Computed values

r²SCAN+rVV10 predicts that Al-for-Hf substitution at the (010)-plane 180° ferroelectric domain wall in o-phase (Pca2_1) HfO₂ (tetragonal pattern conserved, polar layers in registry, ε_biax = +1% perpendicular to the polar axis, q = -1, defect at (0, 0, 0) in fractional coordinates of the non-polar parent cell, 53 Å² of wall per defect) has a shortest bond length of Al at its most favourable position at the domain wall of 1.89 Å, a Bader charge of Al at its most stable site at the domain wall of 2.60 e, a shortest bond length of Al in the energetically favored domain of 1.90 Å and a q_Bader(Al) in the preferred domain of 2.60 e.